Computed values

interstitial H near the Al2O3/In-terminated InAs(001) interface, 0.1 Å into the amorphous Al2O3 from interface 2, the lower cation-terminated (001) face of InAs against Al2O3, bonded to 1 O at charge +1, bonded to 1 O at charge -1 | HISS (remark: one site in one model; shallow levels aren't counted; includes a wider rearrangement of the stack) | stable charge across the gap of InAs 1 e